Calculated properties

compound & method & remark & ΔE$_r$ (each adsorbed species calculated separately) [eV] \\
\hline
*Ru(CH$_2$CHCHCH$_2$) + *O → *Ru(CH$_2$CHCHCH) + *OH on Ru(0001) & RPBE//rev-vdW-DF2 & this method puts whole depositions too far uphill & 0.55 \\
scission of surface-bound SiF$_2$(CH$_3$)$_2$ into surface-bound SiF$_2$CH$_3$ and CH$_3$ on Mo(110) & RPBE//rev-vdW-DF2 & not checked against measurements & -0.53 \\